CoCp2 adsorbed on fluorinated monoclinic HfO2(-111), with 18.3 F per nm², molecular adsorbate, areal density 0.76 nm⁻² by r2SCAN+rVV10 (remark: the surface is metastable, as it has a lower form; a bond of the surface opens) => shortest nonbonded distance from H of the adsorbed species to Hf of the substrate surface 3.21 Å, largest change in Co-C bond length on adsorption -0.098 Å, maximum change in C–C bond length upon adsorption 0.022 Å